Simulation summary

KLiZnTe$_2$ (Cm) / PBEsol / calculated band gap: 0.79 eV
Ta2CN (P3m1), -3% biaxial strain in the (0001) plane / HSE06 / volume: 12.9 Å³/atom
Li$_2$BaSiS$_4$ (I-42m) / PBEsol / mean electron mass: 0.43 m_e
NaCa$_2$InBr$_6$ (R3) / r2SCANh / volume: 33.3 Å³/atom
As$_2$S$_2$Se (R-3m) / LDA / mean electron mass: 0.16 m_e
Mo4Cu3Pt (Fmm2) / SevenNet-l3i5 (machine-learned potential) (remark: without LO-TO splitting) / top optical phonon: 232 cm-1
SrCd$_2$Sn$_2$ (I4/mmm) / WC / density of states within about 0.2 eV of the Fermi level: 0.433 states/eV per atom
ordered BaTeSe$_{0.5}$S$_{0.5}$ (P1), -1.2% biaxial strain in the (001) plane / PET-OMat-S (machine-learned potential) (remark: without LO-TO splitting) / top optical phonon: 290 cm-1